First-principles data

Compound & System & Method & Remark & Ionization potential (IP) [eV] \\
\hline
GaAlTe₂ & 2D slab, in-plane strain ε_xx = ε_yy = -0.8% & optB88-vdW & doubtful & 5.5 \\